Calculated properties

- Ca<sub>3</sub>Au (P2<sub>1</sub>/m): r²SCAN imaginary dielectric function ε<sub>2</sub> (interband only) at 3 eV 2.2, imaginary dielectric function ε<sub>2</sub> (interband only) at 5 eV 3.6